Calculated properties

SnOF2 (Pca21) was studied in r2SCAN+rVV10 shifted to the HSE06 gap, where its refractive index for 589 nm light polarised parallel to the a-axis equals 1.73, its b-axis refractive index at 589 nm equals 1.73 and its real part of the refractive index for E ∥ c at 589 nm equals 1.72.
CaHf2Rh3 (P4/mmm) was studied in r2SCAN, where its spectral extent of optical hyperbolicity equals 0.00 eV and its mean interband ε″ (800–2500 nm) equals 33.
Sc4Ag3Au (P4/mmm) was studied in r2SCAN, where its DOS at the Fermi level (SOC included) equals 0.68 per eV per atom.
Within r2SCAN, Y2Ag3BiS6 (C2/m) is found to have a single-crystal elastic constant C46 of 13.2 GPa.
BaNi2S4 (P21/m) was studied in r2SCAN, where its pressure coefficient of the band gap dE_g/dP equals 5.9 meV/GPa, its theoretical ∂Eg/∂(ln V) equals -0.31 eV, its theoretical V(∂Eg^dir/∂V) equals -0.58 eV and its bulk modulus under hydrostatic loading equals 52.7 GPa.
Within r2SCAN, CrAu5 (Cmmm) is found to have an E_form of -0.06 eV atom⁻¹.
Within r2SCAN, ZnCr5S8 (I-4m2) is found to have a valence-band effective DOS at 300 K of 1.3e+20 cm^-3, a valence-band separation Ev1 − Ev2 within the VBM spin channel of 0.00 eV and an absolute energy difference between the majority- and minority-spin VBMs of 1.12 eV.
Y2CrCoSi2C (Cm) was studied in r2SCAN, where its magnetization equals 0.12 T and its degree of spin polarisation at the Fermi energy equals 27 %.